DFT results

With HSE06, we obtain for Pt₈(SO₄)₇(SeO₄) [C2, #5] a ΔH_f of -0.90 eV per atom.

With r2SCANh, we obtain for PbBe₁₅Te₈S₈ [C2, #5] a ΔH_f of -0.72 eV per atom.